Computed values

bixbyite indium(III) oxide, Tc substituting for In, charge +1, spin 3/2, on the In site with 6 O at a mean 2.18 Å, about S6 symmetry, nucleus: In with 6 O at 2.12 to 2.27 Å, 3.35 Å from the atom with the most spin, mean of 6 alike by PBEsol on HSE06 geometries => quadrupole coupling eQVzz/h of ¹¹⁵In 140 MHz, net spin on the atom (in its Voronoi cell) 0.016 electrons